Relaxed structures from a DFT study of Ir on Ge's site in Ge (Fd-3m)

They can include metastable forms and reference structures, such as a clean host or a free molecule. Learned potentials proposed many of the starting structures, and made any amorphous part.

A periodic cell (Ge255Ir, charge -1, net moment 2 μB), relaxed in r2SCAN:
256
Lattice="-11.3521 11.3521 11.3521 11.3521 -11.3521 11.3521 11.3521 11.3521 -11.3521" pbc="T T T"
Ge 12.775 9.927 -9.928
Ge 8.512 8.516 -8.514
Ge 11.351 11.35 -8.515
Ge 7.096 7.095 -7.094
Ge 12.757 7.106 -7.077
Ge 9.919 9.945 -7.094
Ge 8.518 5.677 -5.676
Ge 5.675 8.514 -5.676
Ge 11.333 8.53 -5.675
Ge 8.503 11.361 -5.677
Ge 7.096 4.259 -4.258
Ge 12.76 4.277 -4.252
Ge 4.255 7.098 -4.254
Ge 9.929 7.101 -4.252
Ge 15.586 7.062 -4.293
Ge 7.09 9.936 -4.256
Ge 12.765 9.933 -4.257
Ge 4.253 12.773 -4.253
Ge 17.021 5.67 -2.862
Ge 14.187 8.5 -2.854
Ge 8.512 2.838 -2.837
Ge 5.675 5.676 -2.838
Ge 11.335 5.677 -2.825
Ge 2.836 8.52 -2.832
Ge 8.509 8.516 -2.836
Ge 5.674 11.355 -2.835
Ge 2.841 14.194 -2.83
Ge 1.419 1.418 -1.418
Ge 7.093 1.42 -1.42
Ge 4.255 4.257 -1.419
Ge 9.92 4.258 -1.409
Ge 15.606 4.254 -1.433
Ge 7.091 7.096 -1.417
Ge 12.766 7.095 -1.421
Ge 4.255 9.945 -1.407
Ge 9.93 9.935 -1.417
Ge 1.422 12.775 -1.408
Ge 7.092 12.774 -1.416
Ge 4.259 15.611 -1.405
Ge 1.421 18.445 -1.416
Ge 2.837 -0.002 0.001
Ge 8.515 0.002 -0.001
Ge 19.866 0 0
Ge 5.673 2.837 0.001
Ge 11.352 2.838 -0.004
Ge 17.025 2.84 -0.008
Ge 2.836 5.677 0
Ge 8.504 5.675 0.008
Ge 14.191 5.674 -0.008
Ge 0.001 8.519 0.002
Ge 5.674 8.516 0.002
Ge 11.351 8.515 0
Ge 2.845 11.374 0.023
Ge 8.512 11.354 0.002
Ge 0.021 14.198 0.024
Ge 5.686 14.195 0.012
Ge 2.842 17.039 0.012
Ge 0.001 19.865 0.002
Ge 12.772 -1.417 1.418
Ge 18.445 -1.42 1.419
Ge -1.419 1.418 1.419
Ge 4.257 1.416 1.42
Ge 9.934 1.42 1.418
Ge 15.609 1.42 1.415
Ge 1.415 4.257 1.416
Ge 7.088 4.255 1.425
Ge 12.771 4.258 1.415
Ge 4.253 7.098 1.42
Ge 9.932 7.093 1.419
Ge 1.421 9.942 1.423
Ge 7.093 9.933 1.421
Ge -1.411 12.774 1.423
Ge 9.926 12.776 1.424
Ge -1.42 18.446 1.421
Ge 4.262 12.81 1.461
Ge 1.457 15.615 1.461
Ge 14.188 -2.839 2.839
Ge 5.674 -0.006 2.839
Ge 11.35 -0.002 2.838
Ge 17.025 0.001 2.836
Ge 2.836 2.836 2.837
Ge 8.513 2.836 2.839
Ge 14.189 2.838 2.835
Ge -0.002 5.677 2.836
Ge 5.672 5.678 2.84
Ge 11.353 5.674 2.836
Ge -2.836 8.517 2.837
Ge 2.84 8.521 2.842
Ge 8.515 8.513 2.838
Ge 0.015 11.368 2.846
Ge 5.687 11.359 2.841
Ge 11.349 11.352 2.837
Ge -2.832 14.193 2.842
Ge 8.496 14.19 2.837
Ge 0.006 17.04 2.841
Ge 5.619 16.972 2.838
Ge 2.837 19.849 2.837
Ge 2.936 14.289 2.953
Ge 12.766 -4.257 4.257
Ge 4.254 -1.431 4.255
Ge 9.928 -1.423 4.255
Ge 15.607 -1.419 4.257
Ge 1.418 1.416 4.257
Ge 7.094 1.415 4.257
Ge 12.77 1.419 4.258
Ge 18.439 1.426 4.255
Ge -1.421 4.257 4.256
Ge 4.256 4.257 4.257
Ge 9.933 4.256 4.257
Ge 15.608 4.257 4.257
Ge -4.257 7.096 4.256
Ge 1.419 7.098 4.254
Ge 7.094 7.096 4.258
Ge 12.777 7.088 4.255
Ge -1.412 9.941 4.256
Ge 4.258 9.944 4.259
Ge 9.944 9.92 4.258
Ge -4.255 12.772 4.254
Ge 1.449 12.802 4.263
Ge 7.105 12.758 4.275
Ge -1.409 15.611 4.259
Ir 4.302 15.655 4.301
Ge 5.612 14.179 5.606
Ge 2.826 16.965 5.605
Ge 14.187 -5.675 5.677
Ge 5.671 -2.858 5.669
Ge 11.346 -2.84 5.678
Ge 2.839 -0.006 5.674
Ge 8.512 -0.005 5.678
Ge 14.188 0 5.678
Ge 0 2.837 5.674
Ge 5.677 2.835 5.677
Ge 11.352 2.837 5.678
Ge 17.024 2.841 5.678
Ge -2.84 5.675 5.676
Ge 2.839 5.678 5.673
Ge 8.514 5.675 5.676
Ge 14.192 5.672 5.678
Ge -5.678 8.513 5.676
Ge 0 8.515 5.675
Ge 5.676 8.519 5.676
Ge 11.36 8.504 5.675
Ge 8.53 11.334 5.677
Ge -2.838 11.353 5.675
Ge 2.839 11.359 5.687
Ge 0.006 14.192 5.687
Ge 12.766 -7.096 7.094
Ge 9.921 -4.264 7.088
Ge 7.088 -1.43 7.088
Ge 12.768 -1.419 7.097
Ge -1.422 1.42 7.094
Ge 4.256 1.415 7.094
Ge 9.933 1.416 7.097
Ge -4.259 4.258 7.098
Ge 1.424 4.255 7.088
Ge 7.097 4.256 7.098
Ge 12.772 4.254 7.099
Ge -7.095 7.094 7.098
Ge -1.418 7.095 7.092
Ge 4.258 7.097 7.094
Ge 9.935 7.091 7.096
Ge -4.258 9.935 7.092
Ge 1.42 9.932 7.094
Ge 7.1 9.929 7.1
Ge -1.421 12.773 7.094
Ge 4.276 12.761 7.1
Ge 9.932 12.766 7.095
Ge 7.061 15.587 7.059
Ge 14.187 -8.513 8.513
Ge 11.345 -5.675 8.511
Ge 8.511 -2.841 8.511
Ge -0.001 0.001 8.515
Ge 5.677 -0.006 8.511
Ge 11.354 0.003 8.521
Ge -2.838 2.838 8.515
Ge 2.838 2.836 8.513
Ge 8.519 2.837 8.52
Ge -5.677 5.676 8.52
Ge 0.007 5.675 8.505
Ge 5.675 5.675 8.514
Ge 11.354 5.675 8.518
Ge -8.515 8.515 8.515
Ge -2.837 8.516 8.51
Ge 2.838 8.513 8.515
Ge 8.516 8.509 8.516
Ge 5.676 11.336 8.527
Ge -5.678 11.36 8.505
Ge 0.001 11.354 8.512
Ge 2.837 14.19 8.493
Ge 8.499 14.188 8.499
Ge 9.923 -7.097 9.924
Ge 7.087 -4.265 9.919
Ge 12.767 -4.256 9.933
Ge 4.254 -1.428 9.924
Ge 9.931 -1.42 9.932
Ge 1.417 1.42 9.934
Ge 7.096 1.416 9.933
Ge -1.409 4.258 9.922
Ge 4.256 4.256 9.933
Ge 9.944 4.255 9.945
Ge -4.252 7.101 9.931
Ge 1.419 7.093 9.932
Ge 7.095 7.091 9.935
Ge -7.094 9.944 9.922
Ge -1.418 9.935 9.931
Ge 4.258 9.921 9.943
Ge 9.934 9.931 9.935
Ge 1.423 12.776 9.925
Ge 7.094 12.766 9.931
Ge 11.346 -8.514 11.347
Ge 8.51 -5.675 11.345
Ge 5.676 -2.841 11.345
Ge 2.837 -0.005 11.347
Ge -2.824 5.677 11.337
Ge -5.676 8.529 11.337
Ge 2.837 11.353 11.348
Ge 8.518 0.002 11.354
Ge -0.003 2.838 11.353
Ge 5.676 2.837 11.352
Ge 2.836 5.674 11.353
Ge 8.515 5.675 11.354
Ge 0.001 8.516 11.351
Ge 5.674 8.505 11.36
Ge 7.093 -7.095 12.766
Ge 4.256 -4.258 12.766
Ge 9.931 -4.256 12.767
Ge 1.417 -1.418 12.771
Ge 7.095 -1.42 12.767
Ge 4.256 1.416 12.769
Ge -4.25 4.279 12.764
Ge 1.415 4.258 12.772
Ge 7.097 4.254 12.772
Ge -7.074 7.103 12.764
Ge -1.419 7.097 12.766
Ge 4.255 7.089 12.777
Ge -4.256 9.934 12.766
Ge 8.512 -8.513 14.188
Ge 5.676 -5.675 14.187
Ge 2.838 -2.84 14.188
Ge 5.676 -0.001 14.189
Ge 2.835 2.837 14.189
Ge -0.007 5.675 14.192
Ge 5.677 5.673 14.193
Ge -2.846 8.507 14.187
Ge 4.256 -1.42 15.608
Ge 1.415 1.419 15.61
Ge -1.431 4.255 15.607
Ge 4.256 4.257 15.609
Ge -4.282 7.071 15.584
Ge 2.836 0 17.026
Ge -0.007 2.839 17.026
Ge 5.677 2.84 17.025
Ge -2.859 5.672 17.021
Ge 1.419 -1.421 18.446
Ge 4.255 1.425 18.441
Ge 0 -0.001 19.867

A periodic cell (Ge255Ir, charge -1, net moment 2 μB), relaxed in HSE06:
256
Lattice="-11.372 11.372 11.372 11.372 -11.372 11.372 11.372 11.372 -11.372" pbc="T T T"
Ge 12.797 9.944 -9.945
Ge 11.371 11.37 -8.529
Ge 7.107 7.107 -7.106
Ge 12.775 7.118 -7.092
Ge 9.936 9.962 -7.107
Ge 8.531 5.687 -5.685
Ge 5.684 8.529 -5.686
Ge 11.354 8.546 -5.685
Ge 8.519 11.381 -5.685
Ge 7.107 4.266 -4.265
Ge 12.777 4.281 -4.258
Ge 4.263 7.112 -4.259
Ge 9.947 7.113 -4.26
Ge 15.608 7.065 -4.308
Ge 12.788 9.95 -4.262
Ge 7.103 9.953 -4.263
Ge 4.26 12.795 -4.26
Ge 7.105 15.636 -4.262
Ge 17.05 5.679 -2.871
Ge 14.216 8.512 -2.862
Ge 2.841 2.844 -2.842
Ge 8.525 2.843 -2.839
Ge 5.684 5.686 -2.842
Ge 11.356 5.688 -2.829
Ge 2.841 8.537 -2.834
Ge 8.525 8.531 -2.841
Ge 5.684 11.374 -2.84
Ge 2.845 14.218 -2.834
Ge 5.685 17.056 -2.836
Ge 1.422 1.419 -1.419
Ge 7.104 1.421 -1.42
Ge 12.797 1.427 -1.429
Ge 4.263 4.265 -1.42
Ge 9.939 4.266 -1.412
Ge 15.634 4.264 -1.437
Ge 7.104 7.108 -1.42
Ge 12.79 7.109 -1.424
Ge 4.262 9.965 -1.406
Ge 9.948 9.953 -1.419
Ge 1.425 12.798 -1.41
Ge 7.105 12.796 -1.419
Ge 4.265 15.638 -1.407
Ge 1.423 18.477 -1.418
Ge 2.843 -0.003 0.003
Ge 8.528 0.001 0.002
Ge 14.215 0.003 -0.003
Ge 19.9 0.001 0
Ge 5.683 2.841 0.003
Ge 11.372 2.843 -0.003
Ge 17.055 2.847 -0.008
Ge 2.84 5.687 0.001
Ge 8.52 5.685 0.007
Ge 14.217 5.685 -0.008
Ge 0.002 8.536 0.003
Ge 5.685 8.53 0.002
Ge 11.372 8.53 0
Ge 2.853 11.399 0.028
Ge 8.526 11.373 0.002
Ge 0.024 14.225 0.026
Ge 5.696 14.219 0.012
Ge 2.846 17.068 0.013
Ge 0 19.9 0.002
Ge 7.109 -1.422 1.421
Ge 12.794 -1.419 1.42
Ge 18.476 -1.42 1.421
Ge -1.422 1.421 1.422
Ge 4.265 1.418 1.426
Ge 9.952 1.423 1.421
Ge 15.637 1.425 1.417
Ge 1.418 4.264 1.421
Ge 7.102 4.263 1.427
Ge 12.795 4.266 1.417
Ge 4.261 7.111 1.423
Ge 9.95 7.106 1.421
Ge 7.106 9.949 1.424
Ge 1.425 9.961 1.426
Ge -1.413 12.798 1.427
Ge 9.942 12.799 1.427
Ge 4.269 12.838 1.47
Ge 1.459 15.645 1.467
Ge 14.213 -2.843 2.844
Ge 19.897 -2.84 2.842
Ge 5.683 -0.007 2.848
Ge 11.37 -0.001 2.844
Ge 17.054 0.002 2.841
Ge 2.841 2.841 2.844
Ge 8.527 2.841 2.845
Ge 14.214 2.844 2.841
Ge -0.001 5.687 2.842
Ge 5.682 5.688 2.845
Ge 11.372 5.683 2.842
Ge -2.837 8.535 2.843
Ge 2.845 8.536 2.847
Ge 8.532 8.529 2.843
Ge 5.697 11.378 2.845
Ge -2.839 14.218 2.847
Ge 8.511 14.216 2.844
Ge 5.63 17.001 2.833
Ge 0 17.071 2.844
Ge 2.842 19.883 2.844
Ge 0.019 11.392 2.853
Ge 2.938 14.319 2.966
Ge 12.789 -4.263 4.265
Ge 4.261 -1.434 4.265
Ge 9.946 -1.425 4.262
Ge 15.634 -1.42 4.265
Ge 1.421 1.418 4.266
Ge 7.107 1.417 4.266
Ge 12.792 1.422 4.265
Ge 18.472 1.427 4.263
Ge -1.423 4.265 4.264
Ge 4.265 4.264 4.266
Ge 9.95 4.263 4.265
Ge 15.637 4.266 4.264
Ge -4.262 7.111 4.264
Ge 1.421 7.111 4.262
Ge 7.107 7.109 4.265
Ge 12.799 7.1 4.264
Ge 9.963 9.937 4.266
Ge -1.412 9.962 4.266
Ge 4.266 9.962 4.266
Ge -4.264 12.794 4.263
Ge 1.45 12.827 4.278
Ge 7.119 12.777 4.282
Ge -1.414 15.639 4.267
Ir 4.316 15.685 4.308
Ge 5.62 14.194 5.611
Ge 2.82 16.985 5.608
Ge 14.211 -5.683 5.689
Ge 5.679 -2.868 5.679
Ge 11.364 -2.845 5.689
Ge 2.843 -0.006 5.686
Ge 8.526 -0.007 5.689
Ge 14.212 0.001 5.688
Ge 0 2.842 5.684
Ge 5.687 2.84 5.689
Ge 11.371 2.842 5.689
Ge 17.053 2.845 5.688
Ge -2.845 5.685 5.687
Ge 2.844 5.688 5.682
Ge 8.528 5.686 5.686
Ge 14.216 5.682 5.689
Ge -5.688 8.528 5.687
Ge 0 8.529 5.687
Ge 5.686 8.534 5.685
Ge 11.381 8.518 5.686
Ge -2.845 11.372 5.687
Ge 2.844 11.377 5.698
Ge 8.547 11.355 5.686
Ge -5.686 14.217 5.684
Ge -0.001 14.216 5.7
Ge 12.789 -7.108 7.109
Ge 9.935 -4.273 7.099
Ge 7.098 -1.436 7.1
Ge 12.789 -1.421 7.111
Ge -1.424 1.423 7.108
Ge 4.263 1.417 7.109
Ge 9.95 1.418 7.11
Ge 1.426 4.263 7.101
Ge 7.11 4.264 7.113
Ge 12.794 4.262 7.112
Ge -7.107 7.105 7.111
Ge -1.422 7.108 7.106
Ge 4.265 7.109 7.105
Ge 9.951 7.104 7.109
Ge 1.421 9.949 7.108
Ge 7.112 9.949 7.11
Ge 12.794 9.947 7.109
Ge -4.266 9.95 7.106
Ge -1.427 12.793 7.109
Ge 4.282 12.782 7.113
Ge 9.95 12.79 7.109
Ge 7.068 15.61 7.067
Ge 11.364 -5.684 8.526
Ge 8.525 -2.846 8.526
Ge -0.001 0.001 8.531
Ge 5.687 -0.007 8.527
Ge 11.374 0.002 8.538
Ge -2.842 2.844 8.531
Ge 2.843 2.841 8.529
Ge 8.536 2.842 8.537
Ge 0.008 5.686 8.52
Ge 5.683 5.686 8.529
Ge 11.373 5.686 8.532
Ge -8.529 8.529 8.532
Ge -2.843 8.53 8.528
Ge 2.843 8.529 8.53
Ge 8.529 8.526 8.53
Ge -5.688 11.379 8.522
Ge 0 11.373 8.528
Ge 5.688 11.359 8.541
Ge 2.842 14.215 8.509
Ge 8.514 14.217 8.512
Ge 9.942 -7.11 9.942
Ge 7.097 -4.274 9.935
Ge 4.261 -1.431 9.941
Ge 9.947 -1.424 9.95
Ge -1.411 4.267 9.94
Ge 1.422 7.107 9.949
Ge -7.106 9.96 9.942
Ge 7.108 12.793 9.948
Ge 12.789 -4.263 9.951
Ge 1.419 1.423 9.953
Ge 7.108 1.419 9.951
Ge 4.263 4.263 9.952
Ge 9.962 4.264 9.965
Ge -4.261 7.11 9.95
Ge 7.106 7.105 9.951
Ge 4.265 9.942 9.959
Ge 9.951 9.949 9.952
Ge -1.421 9.953 9.95
Ge 11.367 -8.529 11.368
Ge 8.526 -5.683 11.364
Ge 5.687 -2.846 11.364
Ge 2.842 -0.005 11.367
Ge 8.534 0.003 11.375
Ge -0.004 2.843 11.374
Ge 5.686 2.842 11.372
Ge -2.827 5.687 11.359
Ge 2.84 5.685 11.374
Ge 8.527 5.686 11.373
Ge -5.684 8.543 11.358
Ge 0.001 8.531 11.372
Ge 5.684 8.522 11.378
Ge 7.107 -7.106 12.788
Ge 4.264 -4.264 12.789
Ge 9.95 -4.263 12.791
Ge 1.419 -1.42 12.794
Ge 7.108 -1.422 12.79
Ge 4.263 1.419 12.792
Ge -4.256 4.285 12.784
Ge 1.417 4.266 12.796
Ge 7.109 4.262 12.795
Ge -7.088 7.116 12.784
Ge -1.421 7.11 12.791
Ge 4.263 7.103 12.799
Ge 9.945 7.108 12.794
Ge 8.526 -8.527 14.212
Ge 5.687 -5.683 14.212
Ge 2.843 -2.844 14.213
Ge -0.003 0.002 14.215
Ge 5.686 -0.001 14.214
Ge 2.84 2.843 14.215
Ge -0.006 5.685 14.218
Ge 5.686 5.684 14.217
Ge -2.852 8.519 14.216
Ge 4.264 -1.422 15.636
Ge 1.418 1.422 15.638
Ge -1.433 4.263 15.636
Ge 4.263 4.266 15.638
Ge -4.292 7.079 15.612
Ge 2.841 0 17.058
Ge -0.006 2.845 17.057
Ge -2.868 5.678 17.05
Ge 4.262 1.427 18.475
Ge 0.001 0 19.903

A periodic cell (Ge255Ir, charge -1), relaxed in HSE06:
256
Lattice="-11.372 11.372 11.372 11.372 -11.372 11.372 11.372 11.372 -11.372" pbc="T T T"
Ge 8.526 8.538 -8.526
Ge 8.397 14.222 -8.398
Ge 7.108 7.111 -7.109
Ge 12.795 7.129 -7.117
Ge 9.946 9.968 -7.114
Ge 7.022 12.779 -7.022
Ge 8.536 5.691 -5.691
Ge 14.215 5.697 -5.692
Ge 5.684 8.529 -5.684
Ge 11.368 8.542 -5.69
Ge 8.517 11.368 -5.672
Ge 5.63 14.218 -5.631
Ge 12.794 4.27 -4.271
Ge 4.266 7.106 -4.266
Ge 9.952 7.114 -4.267
Ge 7.103 9.946 -4.254
Ge 7.098 15.638 -4.254
Ge 4.226 12.791 -4.226
Ge 14.215 2.846 -2.848
Ge 5.7 5.691 -2.847
Ge 11.372 5.688 -2.845
Ge 2.839 8.519 -2.839
Ge 8.531 8.53 -2.837
Ge 5.677 11.369 -2.833
Ge 2.818 14.22 -2.818
Ge 8.525 14.214 -2.839
Ge 1.52 1.612 -1.518
Ge 7.108 1.423 -1.424
Ge 18.484 1.415 -1.412
Ge 4.274 4.268 -1.444
Ge 9.95 4.265 -1.422
Ge 15.639 4.259 -1.419
Ge 1.427 7.081 -1.427
Ge 7.113 7.108 -1.42
Ge 12.793 7.107 -1.421
Ge 4.259 9.941 -1.417
Ge 9.952 9.954 -1.42
Ge 1.409 12.788 -1.41
Ge 7.102 12.794 -1.418
Ge 4.256 15.643 -1.414
Ge 1.417 18.499 -1.417
Ge 2.821 0.059 -0.051
Ge 8.529 0.002 0.002
Ge 14.214 0.002 -0.002
Ir -0.001 2.592 0
Ge 5.681 2.843 -0.007
Ge 11.371 2.841 0
Ge 17.062 2.843 0.007
Ge 2.797 5.618 -0.001
Ge 8.528 5.683 0.003
Ge 14.214 5.683 -0.002
Ge -0.001 8.5 0
Ge 5.67 8.509 0.003
Ge 11.371 8.529 0
Ge 2.837 11.363 0.005
Ge 8.521 11.368 0.002
Ge -0.001 14.218 0
Ge 5.68 14.217 0.003
Ge 2.838 17.072 0.003
Ge -0.001 19.934 0
Ge 19.922 0.059 0.052
Ge 1.281 4.11 1.28
Ge 1.402 -1.353 1.403
Ge 7.108 -1.421 1.425
Ge 12.792 -1.418 1.42
Ge 18.484 -1.405 1.425
Ge 4.259 1.415 1.412
Ge 9.949 1.421 1.427
Ge 15.634 1.423 1.424
Ge 7.104 4.259 1.419
Ge 12.792 4.264 1.423
Ge 18.469 4.268 1.445
Ge -1.428 7.081 1.427
Ge 4.237 7.068 1.407
Ge 9.949 7.107 1.422
Ge 15.63 7.108 1.42
Ge 1.417 9.932 1.418
Ge 7.097 9.94 1.421
Ge -1.411 12.788 1.41
Ge 4.26 12.79 1.423
Ge 9.944 12.793 1.422
Ge 1.423 15.644 1.424
Ge -1.418 18.499 1.417
Ge 2.824 -2.8 2.825
Ge 8.528 -2.846 2.847
Ge 14.209 -2.842 2.841
Ge 5.685 0.004 2.84
Ge -0.052 0.06 2.82
Ge 2.797 2.828 2.798
Ge 8.528 2.846 2.848
Ge 14.211 2.842 2.847
Ge -0.002 5.617 2.796
Ge 5.677 5.679 2.838
Ge 11.371 5.688 2.846
Ge 17.043 5.691 2.848
Ge -2.84 8.519 2.84
Ge 2.837 8.505 2.837
Ge 8.525 8.527 2.843
Ge 0.004 11.363 2.838
Ge 5.681 11.367 2.844
Ge -2.819 14.22 2.819
Ge 2.847 14.217 2.847
Ge 8.524 14.218 2.844
Ge 0.002 17.072 2.839
Ge 11.37 -0.005 2.85
Ge 17.043 -0.004 2.855
Ge 4.234 4.254 4.234
Ge 1.406 7.068 4.237
Ge -4.227 12.791 4.227
Ge 7.109 -4.268 4.271
Ge 4.263 -1.414 4.264
Ge 9.951 -1.432 4.275
Ge 15.625 -1.426 4.269
Ge 1.411 1.415 4.259
Ge 7.106 1.419 4.266
Ge 12.789 1.422 4.27
Ge -1.445 4.268 4.274
Ge 9.948 4.27 4.271
Ge 15.625 4.266 4.274
Ge -4.267 7.106 4.266
Ge 7.1 7.104 4.262
Ge 12.79 7.114 4.267
Ge -1.418 9.941 4.26
Ge 4.258 9.937 4.259
Ge 9.947 9.951 4.264
Ge 1.422 12.79 4.261
Ge 7.105 12.791 4.266
Ge -1.414 15.643 4.257
Ge 4.272 15.64 4.273
Ge -5.631 14.218 5.631
Ge 8.533 -5.693 5.695
Ge 11.369 -2.863 5.702
Ge 5.684 -2.843 5.685
Ge 2.839 0.004 5.685
Ge 8.528 -0.005 5.691
Ge 14.205 -0.003 5.695
Ge -0.007 2.843 5.681
Ge 5.67 2.843 5.671
Ge 11.368 2.845 5.692
Ge -2.848 5.691 5.7
Ge 2.838 5.679 5.677
Ge 8.528 5.697 5.693
Ge 14.207 5.691 5.691
Ge -5.685 8.529 5.685
Ge 0.002 8.509 5.671
Ge 5.687 8.529 5.687
Ge 11.374 8.542 5.69
Ge -2.834 11.369 5.677
Ge 2.843 11.367 5.681
Ge 8.532 11.376 5.688
Ge 0.002 14.217 5.68
Ge 5.701 14.215 5.702
Ge -7.023 12.779 7.023
Ge 7.137 -7.118 7.138
Ge 4.271 -4.268 7.11
Ge 9.965 -4.304 7.135
Ge 1.424 -1.421 7.108
Ge 7.113 -1.435 7.114
Ge 12.789 -1.431 7.113
Ge -1.424 1.423 7.109
Ge 4.265 1.419 7.107
Ge 9.949 1.418 7.112
Ge 1.419 4.259 7.104
Ge 7.098 4.268 7.099
Ge 12.785 4.271 7.116
Ge -7.109 7.111 7.109
Ge -1.421 7.108 7.113
Ge 4.262 7.104 7.101
Ge 9.947 7.129 7.117
Ge -4.254 9.946 7.103
Ge 1.42 9.94 7.097
Ge 7.108 9.958 7.109
Ge -1.418 12.794 7.102
Ge 4.265 12.791 7.106
Ge -4.255 15.638 7.098
Ge -8.399 14.222 8.399
Ge 5.694 -5.693 8.534
Ge 8.534 -2.867 8.535
Ge 2.846 -2.846 8.529
Ge 0.001 0.002 8.529
Ge 5.69 -0.005 8.529
Ge 11.367 -0.009 8.534
Ge 2.847 2.846 8.528
Ge 8.524 2.845 8.525
Ge -5.691 5.691 8.536
Ge 0.002 5.683 8.529
Ge 5.692 5.697 8.529
Ge 11.368 5.7 8.533
Ge -8.527 8.538 8.527
Ge -2.838 8.53 8.532
Ge 2.842 8.526 8.526
Ge 8.547 8.572 8.547
Ge -5.672 11.368 8.517
Ge 0.001 11.367 8.522
Ge 5.686 11.376 8.533
Ge -2.84 14.214 8.525
Ge 8.574 -8.544 8.575
Ge 11.373 -5.755 8.576
Ge 7.111 1.418 9.95
Ge 4.27 4.27 9.949
Ge 9.948 4.272 9.948
Ge 7.116 7.129 9.948
Ge -7.113 9.967 9.947
Ge 4.263 9.951 9.948
Ge 1.421 12.793 9.945
Ge 7.134 -4.304 9.965
Ge 4.274 -1.432 9.952
Ge 9.953 -1.44 9.954
Ge 1.427 1.421 9.95
Ge -1.423 4.264 9.951
Ge -4.268 7.114 9.953
Ge 1.421 7.107 9.95
Ge -1.421 9.954 9.953
Ge 9.968 10.019 9.969
Ge 10.09 -7.262 10.093
Ge 8.574 -5.754 11.374
Ge 5.701 -2.863 11.37
Ge 2.849 -0.004 11.371
Ge 8.534 -0.009 11.368
Ge -0.001 2.84 11.372
Ge 5.691 2.845 11.369
Ge -2.846 5.688 11.373
Ge 2.845 5.688 11.371
Ge 8.532 5.7 11.369
Ge -5.69 8.541 11.369
Ge -0.001 8.529 11.372
Ge 5.689 8.541 11.375
Ge 1.419 -1.418 12.793
Ge 7.112 -1.431 12.789
Ge 4.269 1.422 12.79
Ge -4.271 4.27 12.795
Ge 1.422 4.264 12.793
Ge 7.115 4.271 12.786
Ge -7.118 7.129 12.796
Ge -1.422 7.107 12.794
Ge 4.266 7.113 12.791
Ge 9.851 -9.76 12.89
Ge 2.84 -2.842 14.21
Ge -0.002 0.002 14.215
Ge 5.694 -0.003 14.206
Ge 2.846 2.842 14.212
Ge -5.693 5.697 14.215
Ge -0.003 5.683 14.215
Ge 5.69 5.691 14.208
Ge 4.268 -1.426 15.626
Ge 1.423 1.423 15.635
Ge -1.42 4.259 15.64
Ge 4.273 4.266 15.626
Ge 1.42 7.108 15.631
Ge 2.854 -0.004 17.044
Ge 2.847 5.691 17.044
Ge 0.006 2.843 17.063
Ge 1.425 -1.404 18.486
Ge -1.412 1.415 18.485
Ge 1.444 4.267 18.47
Ge 0.051 0.06 19.924
